Computed values

compound & space group & system & theory & remark & result & experiment \\
\hline
LaYBi & I4/mmm, no. 139 & - & HSE & - & DOS within ~0.2 eV of EF 0.820 states/eV per atom & - \\
Rb4Hg2O & C2/m, no. 12 & - & GGA-PBEsol & - & incompressibility 10 GPa & - \\
ZrNb2N & P4/nmm, no. 129 & - & vdW-DF-cx & - & DOS within ~0.4 eV of EF 0.769 states/eV per atom & - \\
(110)-oriented Mg2V2O7 surface & C2/m, no. 12 & d_slab = 15.1 Å & MS1 & - & EA 4.4 eV & - \\
Fe3Co4 & - & (001)-cut slab, approximately 10 Å thick, {100} in cubic notation, with nickel replacing the outermost cobalt & LDA & - & vacuum work function 5.0 eV & - \\
cubic BN & - & Co substituting for B (Co_{B}), site fraction 1/27 & HSE & doubtful & computed widest gap in the density of states around EF 2.171 eV & undoped BN (cubic, F-43m): band gap 6.0 eV (uncertainty 0.5 eV, X-ray emission spectra) \\
SnGeSe2S2 & P1, no. 1 & - & LDA & - & computed band gap 1.4 eV & - \\
(10-10)-oriented PbAl2ZrO6 surface & P-3m1, no. 164 & d_slab = 6.0 Å & vdW-DF3-opt2 & - & EA 3.4 eV & - \\